Calculated properties

Within r2SCAN, ScCoNiB2 (I-4m2) (on the lattice of YCoNiB2) is found to have a bulk resistivity × MFP, c direction of 9.317 10⁻¹⁶ Ω m². SrAg2PtGe (I4mm) was studied in r2SCAN, where its bulk resistivity × MFP, c direction equals 9.903 10⁻¹⁶ Ω m². Within PBEsol, CaNi2Ge2 (I4/mmm) is found to have a bulk resistivity × MFP, c direction of 11.35 10⁻¹⁶ Ω m². YZn3Al2 (P6/mmm) was studied in r2SCAN, where its bulk resistivity × MFP, c direction equals 11.08 10⁻¹⁶ Ω m². Within r2SCAN, Hf2CuH2 (I4/mmm) (on the lattice of Hf2PdH2) is found to have a bulk resistivity × MFP, c direction of 12.30 10⁻¹⁶ Ω m². Within PBEsol, ZrZnSn (P63/mmc) is found to have a bulk resistivity × MFP, c direction of 7.679 10⁻¹⁶ Ω m². La2Ir3Ga (R-3m) was studied in r2SCAN, where its bulk resistivity × MFP, c direction equals 23.33 10⁻¹⁶ Ω m². Within r2SCAN, Sr3InO (Pm-3m) (-2% biaxial strain in the (001) plane) is found to have a bulk resistivity × MFP, c direction of 36.26 10⁻¹⁶ Ω m² and an average of the two in-plane principal stresses (tension taken as positive) of -1.002 GPa. Within r2SCAN, Hf4RhAu (P4/mmm) is found to have a bulk resistivity × MFP, c direction of 37.05 10⁻¹⁶ Ω m². Within r2SCAN, Mg2ScCu (P4mm) is found to have a bulk resistivity × MFP, c direction of 11.72 10⁻¹⁶ Ω m². Within r2SCAN, Hf2Mo (P4/mmm) is found to have a bulk resistivity × MFP, c direction of 16.71 10⁻¹⁶ Ω m². Within r2SCAN, Ba2NiAuAs2 (P-6m2) (remark: doubtful: two programs disagree under PBEsol) is found to have a bulk resistivity × MFP, c direction of 8093 10⁻¹⁶ Ω m². Within r2SCAN, Al2Pt (I4/mcm) is found to have a bulk resistivity × MFP, c direction of 12.48 10⁻¹⁶ Ω m². CuGaSn (P4/nmm) was studied in SOGGA, where its bulk resistivity × MFP, c direction equals 11.46 10⁻¹⁶ Ω m². Within PBEsol, YCuAs (P63/mmc) is found to have a bulk resistivity × MFP, c direction of 15.85 10⁻¹⁶ Ω m². Within PBEsol, In2Sc2Zr (I4/mmm) is found to have a bulk resistivity × MFP, c direction of 30.12 10⁻¹⁶ Ω m². SrRhSn (P4/nmm) was studied in PBEsol, where its bulk resistivity × MFP, c direction equals 21.66 10⁻¹⁶ Ω m², its νH equals 0.270, its speed of sound (longitudinal, polycrystalline) equals 3.637 km s⁻¹, its polycrystalline shear wave velocity equals 2.041 km s⁻¹ and its Debye characteristic temperature from elastic data equals 231.3 K. BaAgCuAs2 (I-4m2) was studied in PBEsol, where its bulk resistivity × MFP, c direction equals 21.41 10⁻¹⁶ Ω m². CaPd2PSi (I4mm) (on the lattice of CaPd2PAs) was studied in r2SCAN, where its bulk resistivity × MFP, c direction equals 11.79 10⁻¹⁶ Ω m². Within PBEsol, MgRh2CuB (P4/mmm) (on the lattice of MgRh2PtB) (remark: doubtful: two programs disagree under PBEsol) is found to have a bulk resistivity × MFP, c direction of 56.60 10⁻¹⁶ Ω m². Zr2Mo (P-3m1) (on the lattice of Ta2Mo) was studied in r2SCAN, where its bulk resistivity × MFP, c direction equals 7.080 10⁻¹⁶ Ω m². Within r2SCAN, Sc3RuCu2 (P4/mmm) is found to have a bulk resistivity × MFP, c direction of 8.882 10⁻¹⁶ Ω m². BaSrAuGa (R3m) was studied in PBEsol (remark: doubtful), where its bulk resistivity × MFP, c direction equals 40.59 10⁻¹⁶ Ω m². LaTiSiGe2 (I-4m2) was studied in r2SCAN, where its bulk resistivity × MFP, c direction equals 32.62 10⁻¹⁶ Ω m².